a-HfO2/a-InGaZnO4 stack, O atom (bonded to 1 H at 0.96 Å, 1 Zn at 2.15 Å and 2 In at 2.24 to 2.35 Å; bonded to the added H; 4.9 Å into the amorphous InGaZnO4 from the interface) at a Ga vacancy with added 2 H (charge -1; 4.0 Å into the amorphous InGaZnO4 from the interface) in a stack / HSE06 (remark: one small model of the interface; includes a wider rearrangement of the stack; the passivant doesn't stay bonded at the defect) / ground-state intrinsic atomic orbital (IAO) charge on the oxygen atom -0.84 e
a-Al2O3/a-InGaZn4O7 stack, O atom (bonded to 2 Al at 1.79 to 1.80 Å and 1 Zn at 1.92 Å; bonded to the added Zn; 2.4 Å into the amorphous Al2O3 from the interface) at Zn on Al's site (charge -1; 2.1 Å into the amorphous Al2O3 from the interface) in a stack / HSE06 (remark: one small model of the interface) / ground-state intrinsic atomic orbital (IAO) charge on the oxygen atom -1.02 e